| compound | symmetry | system | theory | remark | reduction of the lattice thermal conductivity at 300 K [%] | added thermal resistivity at 300 K [m K/kW] |
|---|---|---|---|---|---|---|
| zinc-blende AlP | - | O in an interstitial position, [defect] = 1×10²⁰ cm⁻³, q = -2, ignoring scattering from mobile carriers | HSE06 (partly with r²SCAN force constants) + T-matrix and Boltzmann transport | the same calculation in r2SCAN missed its lab check on dopants that give free carriers; the defect's scattering is probably a little low | 53 | 11 |
| bixbyite In2O3 | - | Ni incorporated on the In sublattice, In site with S6 symmetry, charge state +1, free-carrier scattering neglected, defect concentration 1 × 10²⁰ cm⁻³ | HSE06 (partly with r²SCAN force constants) + T-matrix and Boltzmann transport | the same calculation in r2SCAN missed its lab check on dopants that give free carriers; the defect's scattering is probably a little low; the change in the bonds probably reaches beyond the atoms calculated | 6.5 | 5.4 |
| w-AlN | - | O incorporated on the N sublattice, charge state -1, off-center O, free-carrier scattering neglected, defect concentration 1×10²⁰ cm⁻³, directionally averaged | HSE06 (partly with r²SCAN force constants) + T-matrix and Boltzmann transport | the same calculation in r2SCAN missed its lab check on dopants that give free carriers; the defect's scattering is probably a little low | 66 | 5.8 |
| sapphire (Al2O3) | - | Si incorporated on the Al sublattice, q = +1, defect density 1×10²⁰ cm⁻³, without phonon-carrier scattering, orientational average | HSE06 (partly with r²SCAN force constants) + T-matrix and Boltzmann transport | the same calculation in r2SCAN missed its lab check on dopants that give free carriers; the defect's scattering is probably a little low | 3.7 | 1.0 |
| zinc-blende AlAs | F-43m | vacancy on As's site, charge +1, no free-carrier scattering, 1e20 defects/cm³ | HSE06 (partly with r²SCAN force constants) + T-matrix and Boltzmann transport | the same calculation in r2SCAN missed its lab check on dopants that give free carriers; the defect's scattering is probably a little low; a lower structure may have been missed; this charge state may not be the stable one; rough, as an atom is too loosely held to be harmonic | 80 | 40 |
| 4H-SiC | P63mc | Ag incorporated on the C sublattice, 4H, hexagonal carbon site, +3 charge state, defect density 1e20 cm⁻³, electron-phonon scattering neglected, isotropic average | r²SCAN + T-matrix and Boltzmann transport | this method missed its lab check on dopants that give free carriers; the defect's scattering is probably a little low | 65 | 4.4 |
| cubic diamond (C) | - | substitutional O, q = +1, 1 unpaired spin, defect density 1e20 cm⁻³, without phonon-carrier scattering | PBEsol (partly with r²SCAN force constants) + T-matrix and Boltzmann transport | the same calculation in r2SCAN missed its lab check on dopants that give free carriers; leaves out scattering by the defect's spin or reorientation; from a small supercell, whose images affect the defect strongly | 63 | 0.74 |
| zinc-blende Ge0.5Si0.5 | F-43m | Ru incorporated on the Ge sublattice, ordered cell, neutral defect density 1e20 cm⁻³ | r²SCAN + T-matrix and Boltzmann transport | this method missed its lab check; the real, disordered material conducts heat much less well | 34 | 4.0 |
| diamond cubic Si | Fd-3m | interstitial Ag, charge +1, no free-carrier scattering, 1e20 defects/cm³ | r²SCAN + T-matrix and Boltzmann transport | this method missed its lab check on dopants that give free carriers | 61 | 9.6 |
| rutile GeO2 | P42/mnm | N on O's site, charge -1, no free-carrier scattering, 1e20 defects/cm³, averaged over directions | r²SCAN + T-matrix and Boltzmann transport | this method missed its lab check on dopants that give free carriers; the defect's scattering is probably a little low | 4.1 | 0.80 |
| zinc-blende GaAs | F-43m | Bi on As's site, neutral, 1e20 defects/cm³ | PBEsol (partly with r²SCAN force constants) + T-matrix and Boltzmann transport | the same calculation in r2SCAN missed its lab check | 42 | 21 |
| GaInZnO4 | R3m | Fe incorporated on the In sublattice, ordered structure, neutral defect, 5 unpaired electrons, defect concentration 1 × 10²⁰ cm⁻³, directionally averaged | r²SCAN + T-matrix and Boltzmann transport | this method missed its lab check; leaves out scattering by the defect's spin or reorientation; the real, disordered material conducts heat much less well; probably a little high, from the phonon mesh | 5.1 | 2.2 |
| MgO | Fm-3m | Ti incorporated on the Mg sublattice, [defect] = 1×10²⁰ cm⁻³, q = +2, ignoring scattering from mobile carriers | PBEsol (partly with r²SCAN force constants) + T-matrix and Boltzmann transport | the same calculation in r2SCAN missed its lab check on dopants that give free carriers; the defect's scattering is probably a little low | 20 | 4.6 |
| alpha-Ge | - | As in an interstitial position, [defect] = 1×10²⁰ cm⁻³, q = -1, ignoring scattering from mobile carriers | PBEsol (partly with r²SCAN force constants) + T-matrix and Boltzmann transport | the same calculation in r2SCAN missed its lab check on dopants that give free carriers; from a small supercell, whose images affect the defect strongly; the host's gap nearly or wholly closes in this functional | 52 | 22 |
| wurtzite GaN | - | Mg in an interstitial position, q = +2, defect density 1×10²⁰ cm⁻³, without phonon-carrier scattering, orientational average | PBEsol (partly with r²SCAN force constants) + T-matrix and Boltzmann transport | the same calculation in r2SCAN missed its lab check on dopants that give free carriers; the defect's scattering is probably a little low | 49 | 4.2 |
| zincite (ZnO) | - | Y incorporated on the Zn sublattice, q = +1, defect density 1×10²⁰ cm⁻³, without phonon-carrier scattering, orientational average | PBEsol (partly with r²SCAN force constants) + T-matrix and Boltzmann transport | the same calculation in r2SCAN missed its lab check on dopants that give free carriers; the defect's scattering is probably a little low | 33 | 10 |
| alpha-Ga2O3 | - | Zr incorporated on the Ga sublattice, q = +1, defect density 1×10²⁰ cm⁻³, without phonon-carrier scattering, orientational average | PBEsol (partly with r²SCAN force constants) + T-matrix and Boltzmann transport | the same calculation in r2SCAN missed its lab check on dopants that give free carriers; the defect's scattering is probably a little low | 7.7 | 5.5 |
| BN | F-43m | interstitial H, charge -1, no free-carrier scattering, 1e20 defects/cm³ | HSE06 (partly with r²SCAN force constants) + T-matrix and Boltzmann transport | the same calculation in r2SCAN missed its lab check on dopants that give free carriers; the defect's scattering is probably a little low | 48 | 1.0 |